1. ordered Hf$_{0.5}$Zr$_{0.5}$O$_2$ (Pc, #7), complex formed by Al incorporated on the Hf sublattice and F incorporated on the O sublattice, polar orthorhombic phase, Hf and Zr in alternate (001) planes, charge -1, spin 1/2, on the O site with 2 Hf and 1 Zr at a mean 2.11 Å, about C1 symmetry, nucleus: Zr with 7 O at 2.07 to 2.26 Å, 3.52 Å from the atom with the most spin: hybrid DFT (HSE06) (remark: hardly checked against measurements for such a metal; much of the isotropic part may be the PAW potential's error; the isotropic part is numerically unsure by about 3 MHz; the orbital term is left out, and may be large; the isotropic part lacks core polarization) isotropic component of the ⁹¹Zr hyperfine tensor -17.3 MHz
2. (CH3)2NNH2 adsorbed on Ir(111) precovered with 2.9 CH2CHCH2 per nm², 1.03 nm² cell: rev-vdW-DF2 Bader net charge Q$_{ads}$ 0.26 e, adsorbate-induced work function change -0.68 eV, top harmonic vibrational frequency of the adsorbed species 3319 cm⁻¹
3. atomic Cl adsorbate on the Si termination of Mo$_3$Si(110) after preadsorption of O to an areal density of 11.8 atoms/nm², surface cell area 1.35 nm²: optB88-vdW//rev-vdW-DF2 (remark: the same calculation in rev-vdW-DF2 missed its lab check on clean surfaces; the surface itself rearranges; the layer has a lower arrangement that the search missed) surface binding energy of the adsorbate, E$_b$ (negative if bound) -3.56 eV
4. an extra Cl atom in amorphous W64B20N16, in one cell, at the highest saddle of the easiest endless path, with nearby atoms W 2.22, W 2.27, W 2.31, W 2.44, N 2.53, N 2.55, W 2.57 Å away: DFT (r2SCAN) (remark: a learned potential made the glass; no mode is imaginary here, as the unstable one also moves the host) lowest of the three normal-mode frequencies of chlorine in a rigid host 240 cm⁻¹, partial-Hessian vibrational frequency (only the Cl atom displaced, middle of three modes) 327 cm⁻¹, chlorine vibrational wavenumber in the fixed host (highest of three modes) 518 cm⁻¹
5. GaAs(110) slab, initially bare, with Br surface coverage of 11.8 atoms per square nanometre, reaction 1/2 Br2(g) → Br(surface), 1.35 nm² surface cell: rev-vdW-DF2//r2SCAN+rVV10 (remark: r2SCAN+rVV10 missed its lab check on metals; a rebuilt layer, which a real surface needn't reach) cumulative average reaction energy up to this coverage, starting from zero -1.28 eV, incremental reaction energy, averaged from 8.9 per nm² up to this coverage -0.94 eV
6. bare Rh(111) surface, C atom (in C4CrO4; bonded to O and Cr, and to Rh of the surface; C-O 1.21 Å, C-Cr 1.90 Å, C-surface Rh 2.10 Å) of reacted Cr(CO)6 (split into C4CrO4 (on Rh) and 2 × CO (on Rh)), areal coverage of 1.01 per square nanometer: PBEsol ΔSCF on r2SCAN+rVV10 geometries (remark: not checked against measurements; other products may be lower) C 1s CLS with the bare substrate's work function added, vs. gaseous Cr(CO)$_6$ (C site bonded to O and Cr) -2.92 eV
7. GaN(10-10) with all Ga on-top sites singly occupied by NH$_2$ and all N on-top sites by H, band of the symmetric N-H stretch of weakly hydrogen-bonded NH2 bonded to Ga (2 modes per cell) at the reacting site before the step N-H* + SiMe3(NMe2) → N-SiMe3* + HNMe2, cell area 1.0 nm²: rev-vdW-DF2 intensity-weighted mean harmonic frequency 3285 cm⁻¹
8. single N atom inserted into amorphous Mo$_2$C, one supercell, lowest-energy site, neighbors Mo 2.11, Mo 2.12, Mo 2.16, Mo 2.20, Mo 2.26, Mo 2.35 Å, no zero-point energy: DFT (r2SCAN) (remark: not checked against measurements; a most stable site has a host atom moved to another place, and a lower one may have been missed; a learned potential made the glass) dissolution energy per atom from gaseous N$_2$ at the most stable site -1.03 eV
9. As at the Σ5 (310)[001] symmetric tilt grain boundary in bcc Mo, one solute atom per 0.78 nm²: RPBE (remark: only its sign in r2SCAN was checked against measurements) Rice-Wang change in work of separation per solute atom, solute left in its as-cleaved position (negative if embrittling) -2.01 eV
10. clean Cu$_2$O(111), surface Cu atom (bonded to 2 H and O, and to B of the adsorbate; 0.5 Å below the adsorbate-free surface's top heavy atom) beside reacted B2H6 (rearranged), areal coverage of 0.81 per square nanometer: HSE06 ΔSCF on r2SCAN+rVV10 geometries (remark: its lab check passed, but had no case like this; another termination may be more stable; the surface is metastable, as it has a lower form; includes a rearrangement of the slab; other products may be lower; less sure for a transition metal in a compound) Cu 2p3/2 core-level shift with respect to the substrate line 0.47 eV
11. one F atom replacing one O atom in amorphous In-Ga-Zn oxide (In:Ga:Zn atomic ratio 2:1:1), oxygen position formerly bound to one gallium (1.87 Å) and two indium atoms (2.05, 2.14 Å): DD-PBE0 (remark: a learned potential made the glass; not checked against measurements; one site in one model) Fermi level, counted upwards from the conduction band minimum, at which the ion takes two electrons and parts into a neutral O vacancy and a distant ion (charge +1) 0.19 eV
12. hydroxylated (101) face of α-cristobalite SiO$_2$ with 4.9 OH nm⁻² present as single silanols, band of the O-H stretch of OH bonded to Hf (2 modes per cell) at the reacting site before the step O-Hf(NEtMe)(OH)2* + H2O → O-Hf(OH)3* + HNEtMe (earlier: Hf(NEtMe)4 binds at O-H and loses NEtMe as HNEtMe, then H2O replaces the grafted group's NEtMe with OH, releasing HNEtMe (twice)), cell area 1.6 nm²: DFT (PBEsol) (remark: not checked against measurements) absolute IR intensity A per cell (E-field perpendicular to the surface) 16 km/mol
13. H_i in a-In-Sn-Zn-O (In:Sn:Zn = 1:1:1), sample-averaged: HSE06 (relaxed in HSE06) (remark: a learned potential made the glass; the activation energy is too high, to judge by measurements on In-Ga-Zn oxides) long-range diffusion barrier relative to the most stable site, q = +1 1.41 eV
14. amorphous In-Ga-Zn oxide (In:Ga:Zn = 1:2:1), O atom (bonded to 2 Ga and 1 Zn; to 1 In, 2 Ga and 1 Zn without the defect; 2.68 Å from the defect) at an O vacancy (charge +2; the missing O was bonded to 1 In and 2 Ga; nearest metals Ga at 2.1 Å, Ga at 2.3 Å, In at 3.2 Å, In at 3.4 Å and Ga at 3.5 Å): LAK on r2SCAN geometries (remark: such values missed their lab check; a learned potential made the glass; the structure isn't a minimum in HSE06; includes a lasting rearrangement of the glass) ¹⁷O quadrupolar coupling constant C_Q 5.24 MHz
15. a 2-atom Fe cluster on Ru(0001), with a full layer of H in fcc hollows, lowest form found, including any reaction with the surface: r2SCAN+rVV10 (remark: it reacts with the surface, and a lower structure may well be missing) shortest Fe-Fe bond length in the cluster 2.29 Å, nearest-neighbour distance to surface H 1.72 Å, cluster net charge from Bader analysis 1.35 e, net Hirshfeld spin moment of the cluster 6.4 μB, adhesion energy relative to the free cluster frozen in its supported geometry (positive = bound) 5.95 eV
16. gaseous SbH2(OSiMe3), name: dihydrido(trimethylsiloxo)antimony: ωB97M-V//ωB97X-D3(BJ) Sb 5p weight in the excess-electron MO of the relaxed anion 74 %, O 2p weight in the excess-electron MO of the relaxed anion 12 %, H 1s weight in the excess-electron MO of the relaxed anion 6 %, root-mean-square radius of the excess electron's orbital at the optimized anion geometry 2.0 Å